First-principles data

Task: estimate the DFT-r2SCAN result for Pt2Ge in P4/nmm, tetragonal.
Answer: free-carrier plasma energy without interband screening 3.33 eV, unscreened plasma energy (minimum over polarisation directions) 2.64 eV, lowest volume plasmon energy Ep 16.25 eV, −Re(ε)/Im(ε) at a wavelength of 633 nm 0.13, total solar absorptance of an opaque surface 42 % and visible light transmittance of a 10 nm film 25 %

Q: What does DFT-r2SCAN give for HfAu4In in C2/m, monoclinic (remark: metallic, and in good metals electrons carry most of the heat)?
A: The Pugh's ductility index (B/G) is 3.26, the longitudinal sound velocity vL is 3.42 km s⁻¹, the transverse acoustic velocity is 1.60 km s⁻¹, the mean sound velocity vm is 1.80 km s⁻¹, the Debye temperature is 201 K and the minimum lattice thermal conductivity is 0.52 W/(m K).

Q: What does DFT-r2SCAN give for Sr3Au2Al4 in C2/m, monoclinic?
A: The electronic density of states N(EF) with SO coupling is 0.48 per eV per atom.

Q: What does r²SCAN shifted to the HSE06 gap give for β-HfMo2O8 in C2/c?
A: The n (λ = 589 nm, E at 19° to c) is 2.14, the n (E ∥ b, λ = 589 nm) is 2.27 and the refractive index n at 14° from [100] (λ = 589 nm) is 2.31.

Q: What does r²SCAN+rVV10 give for AgAuAl2Te4 in I-4?
A: The average QTAIM charge of Ag is 0.15 e, the average QTAIM charge of Au is -0.22 e, the average QTAIM charge of Al is 1.98 e and the average QTAIM charge of Te is -0.97 e.

Q: What does DFT-r2SCAN give for RuPt2Al4 in R-3m, rhombohedral?
A: The L* value is 75, the CIELAB a* (+ red, − green) is -7, the yellowness (b*) is 0.00 and the chroma in the CIE L*a*b* colour space is 7.

Task: estimate the DFT-r2SCAN result for Remeika phase La3Rh4Sn13.
Answer: principal component of the electric field gradient at the lanthanum site 8.84 ×10²¹ V/m², La quadrupolar asymmetry parameter ηQ 0.00, magnitude of e²qQ/h at the La site 44.0 MHz, highest zero-field quadrupole resonance frequency of the La nuclei 9.43 MHz, principal component of the electric field gradient at the rhodium site 3.06 ×10²¹ V/m² and Rh quadrupolar asymmetry parameter ηQ 0.00

Task: estimate the DFT-r2SCAN result for WRuIr2 in Cmcm, orthorhombic.
Answer: real part of the dielectric function at 633 nm 18 and imaginary relative permittivity (2nk) at 633 nm 34

Task: estimate the DFT-r2SCAN result for Sr2ZnRhO5 in Cmc21.
Answer: hole effective mass along a 1.8 mₑ, m*h,b 3.9 mₑ and effective mass of holes in the c direction 7.2 mₑ

Q: What does DFT-r2SCAN give for ScZrSe in Cmcm?
A: The ΔEf is -1.14 eV per atom.

Task: estimate the DFT-r2SCAN result for TiNbRu2 in P4/mmm.
Answer: plasma frequency ωp 4.58 eV, Fermi-surface rms average of vF 4.09 ×10⁵ m/s, ρ0 × λ 11.0 ×10⁻¹⁶ Ω m², smallest principal plasma frequency 3.81 eV, maximum plasma frequency 4.91 eV and electrical resistivity times electron mean free path (ρ·λ) for transport along the best axis 9.92 ×10⁻¹⁶ Ω m²

Task: estimate the DFT-r2SCAN result for Ra3AmTa2O9 in P-3m1, trigonal.
Answer: absolute value of the spin moment μS at the Am site (SOC included) 5.60 Bohr magnetons and total spin magnetic moment with spin-orbit coupling 6.82 μB per formula unit

Task: estimate the DFT-r2SCAN result for Pd4PtCu5 in P4/mmm.
Answer: interband contribution to ε2 at 0.5 eV 31, interband contribution to ε2 at 0.75 eV 30, interband contribution to ε2 at 1 eV 21, interband contribution to ε2 at 1.25 eV 20, interband contribution to ε2 at 1.5 eV 24 and interband contribution to ε2 at 2 eV 20

Task: estimate the r²SCAN+U result for Zn2MnO4 in P4_322, tetragonal.
Answer: Pugh's ductility index (B/G) 2.57, longitudinal sound velocity vL 6.98 km s⁻¹, transverse acoustic velocity 3.53 km s⁻¹, mean sound velocity vm 3.96 km s⁻¹, Debye temperature 541 K and minimum lattice thermal conductivity 1.6 W/(m K)

Q: What does r²SCAN+U+rVV10 give for TlCo2SbCl8 in C2/m, monoclinic?
A: The absolute value of the spin moment μS at the Co site (SOC included) is 2.56 Bohr magnetons.

Task: estimate the DFT-r2SCAN result for NaSrFeH6 in F-43m, cubic.
Answer: largest local spin moment inside an integration sphere 0.83 Bohr magnetons

Q: What does DFT-r2SCAN give for NH4ZnBP2O8 in P-1?
A: The second-order elastic constant C44 is 27.0 GPa, the second-order elastic constant C55 is 44.0 GPa, the second-order elastic constant C66 is 11.7 GPa, the second-order elastic constant C14 is 0.3 GPa, the second-order elastic constant C15 is -7.8 GPa and the second-order elastic constant C16 is 9.0 GPa.

Q: What does DFT-r2SCAN give for ZrCuSiP in P4/nmm, tetragonal?
A: The shear modulus G is 96.4 GPa, the Young's modulus of elasticity is 237 GPa, the Poisson ratio is 0.23, the density is 5.83 g/cc, the inverse volume compressibility is 145 GPa and the universal elastic anisotropy (AU) is 0.13.

Q: What does DFT-r2SCAN give for Mg5RhAg4 in P4/mmm, tetragonal?
A: The 450 nm reflectance is 69 %, the 550 nm reflectance is 72 %, the 633 nm reflectance is 70 % and the 650 nm reflectance is 71 %.

Q: What does DFT-r2SCAN give for the Mössbauer signal from 189Os nuclei in Ti5Os2 in R-3m, rhombohedral?
A: The δ(Os) relative to the ¹⁸⁹Ir source is -1.41 mm/s.

Q: What does DFT-r2SCAN give for Ca3GaAs3 in Pnma, orthorhombic?
A: The average electron effective mass is 0.32 mₑ.

Task: estimate the r²SCAN+rVV10 result for Ni2PtS6 in C2/m, monoclinic.
Answer: minimum Ni–S interatomic distance 2.24 Å and minimum Pt–S interatomic distance 2.37 Å

Q: What does DFT-r2SCAN give for YTaPd6 in P4/mmm?
A: The cell volume per atom is 16.1 Å3/atom.

Task: estimate the DFT-r2SCAN result for K2CuH2F8 in P2_1/c, monoclinic.
Answer: magnetization M 0.08 μB/atom